Crystal	Symmetry	Case	measured	Theory	Remark	Result
CrSrO2	P4/mmm	constrained to the SrCuO2 lattice	-	DFT-HSE06	-	largest spin moment on one atom 3.470 μB
AlNi6Mo5	Immm	-	-	DFT-PBEsol	-	density 9.394 g/cm³; mean distance to the nearest neighbour 2.566 Å; lattice constant a 3.695 Å; lattice constant b 7.429 Å; lattice constant c 11.06 Å; mean distance from the Mo site to its 12 nearest neighbours 2.618 Å
Hf2MgO5	Cmcm	-	-	DFT-PBEsol	-	formation energy -3.43 eV/atom
ordered Mg0.4Zn0.6S0.2Se0.8	R3m	+1.5% biaxial strain parallel to (10-10)	-	DFT-PBEsol	-	mean electron effective mass 0.14 m_e
Zr2PbBaO6	Pmm2	-	-	TPSS	doubtful	hole mass (harmonic mean over directions) 1.706 m_e
Pb2Sn2GeSTe4	Imm2	+1% (001) biaxial strain, out-of-plane dimension fixed	-	DFT-PBEsol	-	computed smallest direct gap 0.562 eV
ZnNiFe2C	P4/mmm	parallel spin configuration	-	rMS-RPBEl	-	net magnetic moment 0.90 μB/atom
ordered Hg0.25Zn0.75Se0.5Te0.5	Pmm2	-	-	optB88-vdW	-	formation energy -0.42 eV/atom
CrAgRb2I6	P-3m1	nonmagnetic calculation	-	DFT (LDA)	-	volume 33.1 Å³/atom
gamma-PbGe4O9	-	uniaxial strain ε = +1.2% along [100]	-	GW (G0W0 from r2SCAN)	-	computed smallest direct gap 5.514 eV
Zr2SnSrO6	R3	pressure: 4 GPa	-	DFT-HSE06	-	change in volume -11.53 %
Y2Pt4ZnGa3	P-4m2	-	-	LDA (VWN)	-	density of states within about 0.2 eV of the Fermi level 0.440 states/eV per atom
BiCdKBr6	P312	-	-	DFT (LDA)	-	mean electron effective mass 0.71 m_e
Hg4PbS3Se2	C2/m	constrained to the PbCd4S3Se2 lattice	-	DFT-HSE06	-	computed band gap 0.00 eV
Zr3Sr4O10	I4/mmm	uniaxial strain ε = +1% along [110]	-	rigid-ion Morse (force field)	-	volume 15.0 Å³/atom
Pb4Ti5	I4/mmm	constrained to the Ti5In4 lattice	-	DFT-PBEsol	-	net magnetic moment 0.06 μB/atom
Ga2S3	R-3m	pressure: 3 GPa	Ga2S3 (Cc) at ambient pressure: density = 3.7 g/cm³	r2SCAN+D3(BJ)	-	lattice constant a 3.491 Å; lattice constant c 25.14 Å; density 4.424 g/cm³; mean distance to the nearest neighbour 2.374 Å; shortest distance from Ga to its first shell of neighbours 2.313 Å; longest distance from Ga to its first shell of neighbours 2.313 Å
Al3Pd2U	P6/mmm	-	-	DFT-PBEsol	not the ground state	formation energy -0.52 eV/atom
InPd4Mn3	I4/mmm	-	-	DFT-PBEsol	not the ground state	net magnetic moment 1.62 μB/atom
wurtzite CdSe	-	uniaxial strain ε = -2.4% along [1-100]	unstrained CdSe (P63mc): hole mass = 0.6 m_e (density-of-states)	DFT-PBEsol	-	hole mass (harmonic mean over directions) 0.157 m_e; energy relative to the unstrained cell 2.109 meV/atom; uniaxial stress, positive in tension -0.972 GPa
FeSc2Mg	P4/mmm	-2% biaxial strain parallel to (001)	-	HSE12	-	lowest optical phonon at the zone centre (negative if imaginary) 174.6 cm⁻¹
Zn2Pb3Se2Te3	Imm2	-	-	PET-OMat-S (machine-learned potential)	-	formation energy -0.35 eV/atom
Al5Sc4Mg	P4/mmm	+3% biaxial strain parallel to (001)	-	PET-MAD-S 1.6 (machine-learned potential)	-	energy relative to the unstrained cell 2.279 meV/atom; mean in-plane stress, positive in tension 0.110 GPa
InCoMn2N	P4/mmm	-	-	SevenNet-l3i5 (machine-learned potential)	-	shear modulus (Hill average) 56.66 GPa; Young's modulus (Hill average) 152.9 GPa; elastic constant C11 328.8 GPa; elastic constant C12 164.5 GPa; elastic constant C13 72.37 GPa; elastic constant C33 276.0 GPa
rhombohedral TiBaO3	-	-	TiBaO3 (P4mm): formation enthalpy = -1659.8 kJ/mol (298 K)	DFT-r2SCAN	-	formation energy -3.41 eV/atom
LuHOSe	P2_1/m	-	-	DFT-PBEsol	without LO-TO splitting	highest zone-center phonon frequency 3441 cm-1
TiMo3Se6Te2	Imm2	at 8 GPa	-	r2SCAN+D3(BJ)	-	lattice constant a 3.306 Å; lattice constant b 24.51 Å; lattice constant c 5.762 Å; density 7.573 g/cm³; mean distance to the nearest neighbour 2.527 Å; shortest distance from Ti to its first shell of neighbours 2.494 Å
BiFePb2O6	Fm-3m	-	-	LDA+U	-	net magnetic moment 0.50 μB/atom
Ba3SrCo2O9	P-3m1	on the lattice of Ba3SrIr2O9	-	DFT-r2SCAN	-	mean distance to the nearest neighbour 2.081 Å; mean distance from the Co site to its 6 nearest neighbours 1.935 Å
Si2C3	C2/m	-	-	TASK	-	hole mass (harmonic mean over directions) 0.375 m_e
ordered Cs0.5Rb1.5PdH4	P-4	pressure: 1 GPa	-	DFT-PBEsol	doubtful	hole mass (harmonic mean over directions) 8.493 m_e
RuZrSr2O6	I4/m	-	-	SevenNet-0 (machine-learned potential)	-	volume 13.5 Å³/atom